Calculated properties

When yttrium aluminum oxide (YAl3O6) (C2/m, No. 12) (under biaxial strain of -3.6% in the (001) plane) is calculated with vdW-DF-cx (remark: doubtful), the directionally averaged hole effective mass (harmonic mean) is 1.242 mₑ.
We ran revTPSS on Ni2OSCl2 (Pmm2, No. 25) and found that its net magnetization is 0.08 Bohr magnetons per atom.
We ran rigid-ion Morse (force field) on Zn4GeSiO8 (P3m1, No. 156) and found that its average volume per atom is 10.7 A^3/atom.
When scandium indium aluminum oxide (ScInAl2O6) (R3, No. 146) (under uniaxial strain of -4.5% in the [0001] direction) is calculated with PBE, the lattice parameter a is 5.196 Å, the c is 12.83 Å, the density is 5.144 g/cm3, the average nearest-neighbor distance ⟨d_NN⟩ is 1.934 Å, the min. Al–1NN distance is 1.887 Å and the maximum distance from Al to its first-shell neighbors is 1.974 Å.
We ran PBEsol on HInO2 (Pmn2_1, No. 31) and found that its average electron effective mass is 0.22 mₑ.
We ran PW91 on strontium gallium aluminum germanide (Sr2GaAl2Ge) (Pmm2, No. 25) (under biaxial strain of +0.75% in the (100) plane) and found that its near-Fermi-level density of states (DOS, window half-width ≈ 0.2 eV) is 0.335 states/eV per atom.
We ran MACE-MPA-0 (machine-learned potential) on SnGeTi2O8 (Pmmm) (-0.8% uniaxial strain along [001]) and found that its E_strained − E_unstrained is 0.783 meV per atom and its longitudinal stress in uniaxial tension (+) or compression (−) is -2.886 GPa.
We ran PET-OMat-S (machine-learned potential) on gallium aluminum phosphide (Ga5AlP6) (P3m1, No. 156) (under biaxial strain of -1% in the (0001) plane) and found that its E_strained − E_unstrained is 2.318 meV per atom and its direction-averaged in-plane stress σ_ip (positive for tension) is -1.838 GPa.